First-principles data

- Ni5Co (space group No. 123), +1.5% (001) biaxial strain, out-of-plane dimension fixed: PBEsol average nearest-neighbor distance ⟨dNN⟩ 2.462 Å, minimum first-shell coordination distance d_min of Co 2.462 Å, longest Co bond length in the first coordination shell 2.479 Å
- C4Cl3CoO4Ge (space group No. 146), external pressure of 2 GPa: r2SCAN+D3(BJ) lowest q = 0 optical phonon frequency ν_opt (minus sign if imaginary) 74.88 cm-1
- AgYTe2 (space group I-42d): PBEsol calculated bandgap energy 1.54 eV
- Rb2TlScCl6 (space group P4/mmm): rev-vdW-DF2 density of electronic states g(E) within roughly 0.2 eV on either side of the Fermi level 0.171 states/eV per atom
- ordered Ga0.875Al0.125Te0.25Se0.75 (space group No. 156): LDA electron effective mass 0.11 mₑ
- ordered Ga1.25Al0.75NSb (space group No. 160): PBEsol formation energy -0.26 eV/atom
- Ir4MnTa3 (space group No. 65): optPBE-vdW density of electronic states g(E) within roughly 0.2 eV on either side of the Fermi level 0.560 states/eV per atom, electron spin polarization in an energy window around EF 8.89 %, largest single-site spin moment (m_max) 1.882 μ_B
- In4AuLiCa2 (space group No. 38): PET-OMat-S (machine-learned potential) isotropic shear modulus μ (Hill approximation) 19.37 GPa, isotropic Young's modulus in the Voigt–Reuss–Hill (VRH) scheme 50.36 GPa, Hill-averaged Poisson ratio 0.300, longitudinal sound velocity vl (polycrystalline) 3.288 km/s, vt (polycrystal) 1.757 km/s, elastic Debye temperature θD 200.9 K